Calculated properties

gaseous ScCl2(OiPr), name: dichloro(isopropoxo)scandium by binary-encounter-Bethe (BEB) theory on Hartree-Fock orbitals with an ωB97M-V threshold (remark: not checked against measurements; Hartree-Fock's electronic state may differ from DFT's) → 100 eV total electron ionisation (EI) cross-section 17.9 Å², 200 eV total electron ionisation (EI) cross-section 14.3 Å², 500 eV total electron ionisation (EI) cross-section 8.45 Å², 1000 eV total electron ionisation (EI) cross-section 5.14 Å²
gaseous AlCl3(NCMe), name: (acetonitrile)trichloroaluminium by binary-encounter-Bethe (BEB) theory on Hartree-Fock orbitals with an ωB97M-V threshold (remark: not checked against measurements) → 100 eV total electron ionisation (EI) cross-section 17.0 Å², 200 eV total electron ionisation (EI) cross-section 13.2 Å², 500 eV total electron ionisation (EI) cross-section 7.64 Å², 1000 eV total electron ionisation (EI) cross-section 4.60 Å²
gaseous AlCl3(AsH3), name: (arsine)trichloroaluminium by binary-encounter-Bethe (BEB) theory on Hartree-Fock orbitals with an ωB97M-V threshold (remark: not checked against measurements) → 100 eV total electron ionisation (EI) cross-section 15.5 Å², 200 eV total electron ionisation (EI) cross-section 11.8 Å², 500 eV total electron ionisation (EI) cross-section 6.66 Å², 1000 eV total electron ionisation (EI) cross-section 3.97 Å²
gaseous WO2Me2, name: dimethyldioxotungsten by binary-encounter-Bethe (BEB) theory on Hartree-Fock orbitals with an ωB97M-V threshold (remark: not checked against measurements; Hartree-Fock's electronic state may differ from DFT's) → 100 eV total electron ionisation (EI) cross-section 11.9 Å², 200 eV total electron ionisation (EI) cross-section 9.90 Å², 500 eV total electron ionisation (EI) cross-section 6.03 Å², 1000 eV total electron ionisation (EI) cross-section 3.71 Å²